With HISS, we obtain for an O vacancy with added 2 Cl near the interface of amorphous SiO2 on amorphous InGaZnO4 (0.8 Å into the amorphous InGaZnO4 from interface 1) (remark: one site in one model; includes a wider rearrangement of the stack; not checked against measurements) a binding energy (positive if bound) relative to 2 free Cl atoms (charge 0 before and after) of 6.03 eV.